[HSE] TiCo2NiSi2 (Pmn21): density of states N(E) averaged over approximately EF ± 0.4 eV = 0.440 states/eV per atom
[GGA-PBEsol] (010) ordered In0.25Ga0.25Al0.5N surface (#12), 6.0 Å thick: surface energy = 2.1 J/m2
[HSE] (11-20) lithium niobite surface (#160), 7.2 Å thick: valence band maximum below the vacuum level = 3.4 eV
[r²SCAN] In3Al3NP5 (#156), Hg substitutional on In (next to 3 N and 1 P), with 11.1% mercury: lattice parameter a = 3.912 Å, c = 19.33 Å, mean dopant-site bond length (CN = 4) = 2.544 Å, volume change per atom = 0.368 %
[HISS] (11-20) ordered Ba0.5Sr0.5Te surface (#160), 9.4 Å thick: calculated bandgap = 2.9 eV
[HSE] ordered Sn0.5Si2.5N4 (#6), neutral Si vacancy (site 2 of 5), 28-site supercell: calculated maximum bandgap in the neighbourhood of the Fermi energy = 3.149 eV, calculated electronic gap between occupied and empty levels = 3.149 eV
[r2SCAN+rVV10] (110) IrCo2Al surface (#123), 7.4 Å thick: magnetization M = 1.0 μB/atom
[HSE] Co5NiGa6 (#65): magnetization M = 0.4 μB/atom